DFT results

When In2GeSiO7 (Cm) (+3.6% biaxial strain in the (001) plane) is calculated with GW (G0W0 from PBE), the calculated band gap is 3.92 eV. We ran DFT (PBE) on Ga2AsSb (No. 115) (at 1 gigapascals) and found that its calculated band gap is 0.00 eV. When GaAs0.5Sb0.5 (alloy, F-43m) at ambient pressure is measured, the band gap is 0.81 eV.